Simulation summary

PET-MAD (a learned potential that was trained on r2SCAN), at its own relaxed structure and not DFT's run on MoI2 (Cmce) finished: formation energy from the elements = -0.46 eV per atom; vs measured: formation enthalpy = -105 kJ/mol